Simulation summary

Within GAM, a (11-20) slab of rhombohedral Zr6Ti12O (R-3m) (thickness t = 9.0 Å) is found to have a vacuum work function of 3.2 eV.
A (110) slab of cubic MnRh2Ga (Fm-3m) (thickness t = 6.3 Å) was studied in HISS, where its vacuum work function equals 4.6 eV.
A (001) slab of monoclinic Fe3Co2Ni7 (C2) (thickness t = 18.1 Å) was studied in DFT-PBEsol, where its vacuum work function equals 5.2 eV.
The Cl_O defect in monoclinic H2Cu3O2F4 (P2_1/c) (1 out of 8) was studied in DFT-r2SCAN (remark: not the ground state; doubtful), where its M_tot per cell equals 11 Bohr magnetons.
Within r2SCAN+D3(BJ), a (100) slab of orthorhombic BeZnS2 (Pna2_1) (thickness t = 6.2 Å) is found to have an electron affinity of 2.8 eV.
tetragonal SrLaCo2O5 (P4/mmm) was studied in DFT-r2SCAN, where its magnetic moment equals 0.6 μB/atom.
A (11-20) slab of hexagonal RuB (P-6m2) (thickness t = 5.7 Å) was studied in WC (remark: doubtful: it includes the strain energy of another functional's geometry), where its surface formation energy equals 3.4 J m-2.
The Cd_In defect (site 2 of 2) in rhombohedral TlInBr3 (R3) (1 out of 6) was studied in AM05 (remark: doubtful: the moment doesn't fit the electron count, so bands are partly filled on this k-mesh), where its M_tot per cell equals 0.555 Bohr magnetons and its largest local spin magnetic moment μ_spin equals 0.142 Bohr magnetons.
The N_O defect in rutile RuO2 (6.25% N doping) was studied in DFT-r2SCAN, where its unit-cell parameter a equals 4.521 Å, its unit cell dimension c equals 3.072 Å, its mean dopant–neighbour distance over the 3 closest atoms equals 1.891 Å and its ΔV/V (per-atom volumes) equals 0.341 %.
Ta substituting for In in β-InSe (P63/mmc) (1 in 16) was studied in r2SCAN+D3(BJ), where its M_tot per cell equals 2 Bohr magnetons and its largest local spin magnetic moment μ_spin equals 1.071 Bohr magnetons.
Within DFT-r2SCAN, Zn substituting for W in WO3 (P-421m) (1 in 8) is found to have a M_tot per cell of 2.008 Bohr magnetons and a largest local spin magnetic moment μ_spin of 1.181 Bohr magnetons.
A neutral B interstitial in Sr2Mg3GaSn4 (P-4m2) (30-atom cell) was studied in r2SCAN+SOC, where its density of states within about 0.4 eV of the Fermi energy equals 0.269 states/eV per atom.
hexagonal SnSiCo6Ge4 (P6/mmm) was studied in DFT (LDA) (remark: doubtful: it includes the strain energy of another functional's geometry), where its formation energy from the elements equals -0.3 eV per atom.
Nb4FeP (P4/mcc) was studied in AM05, where its density of states within about 0.4 eV of the Fermi energy equals 0.986 states/eV per atom.
Within DFT-r2SCAN, a neutral La-on-Ir antisite in LaIrZn (Pnma) (24-atom cell) is found to have a density of states within about 0.4 eV of the Fermi energy of 0.565 states/eV per atom.
Within DFT-PBEsol, tetragonal Mg2AgGaSe4 (I-42m) is found to have a lowest photon energy hν with α ≥ 10 μm⁻¹ of 2.474 eV, a R at 589 nm of 24.94 %, a refractive index at a wavelength of 589 nm of 2.976, an absorption index k at 589 nm of 0.222, a refractive index at a wavelength of 193 nm of 2.325 and an absorption index k at 193 nm of 2.046.
The (11-20) surface of IrCo3Ni2 (P3m1) (6.4 Å film) was studied in DFT-HSE06 (remark: doubtful: it includes the strain energy of another functional's geometry), where its surface formation energy equals 1.9 J m-2.
orthorhombic Ca2NbNi3As4 (C222) was studied in DFT-r2SCAN, where its density of states within about 0.4 eV of the Fermi energy equals 0.468 states/eV per atom.
Within SevenNet-0 (machine-learned potential), the neutral Zn_Cd defect (next to 3 S and 1 Se) in orthorhombic Cd5ZnS4Se2 (Pmm2) (relative to the pure elements, supercell of 24 atoms) is found to have a defect formation energy of -0.2 eV.
Within r2SCANh, W2SeTe3 (P-6m2) is found to have a computed largest energy gap near the Fermi level of 0.717 eV and a computed E_gap (HOMO-LUMO) of 0.717 eV.
orthorhombic Zr3MoZn2 (Cmmm) was studied in DFT-HSE06, where its formation energy from the elements equals -0.2 eV per atom.
The neutral V_Hf defect in tetragonal Mg5HfAg4 (P4/mmm) (40-atom host supercell) was studied in BEEF-vdW, where its density of states within about 0.4 eV of the Fermi energy equals 0.443 states/eV per atom.
The neutral V_S defect (site 1 of 4) in trigonal HfSn3S4Se4 (P3m1) (36-atom host supercell) was studied in DD-PBE0 (remark: doubtful), where its computed largest energy gap near the Fermi level equals 0.275 eV, its M_tot per cell equals 0.498 Bohr magnetons and its largest local spin magnetic moment μ_spin equals 0.018 Bohr magnetons.
triclinic AsTeS2 (P1) was studied in PET-OMat-S+D3(BJ) (machine-learned potential) (remark: doubtful: it relaxed to a cell whose proportions differ from the given one's by over 8%), where its compression modulus equals 13 GPa.